We ran r²SCAN on an O atom (neighbours Ga at 1.90 Å (which has 5 O), Ga at 2.00 Å (5 O), In at 2.16 Å (4 O); 3.54 Å from the defect) at an O vacancy with one H 3.7 Å away (charge 0; as H on metal; the missing O was bonded to 2 In and 1 Ga; the metals nearest to the vacant site are In at 2.0 Å, Zn at 2.2 Å, Zn at 2.6 Å, Zn at 2.7 Å and Ga at 2.9 Å) in a-InGaZnO4 obtained at a quenching rate of 270 K ps⁻¹ (remark: a learned potential made the glass; it may ionize in a larger cell) and found that its net s spin on the atom (in its PAW sphere) is 0.007 electrons and its net p spin on the atom (in its PAW sphere) is 0.054 electrons.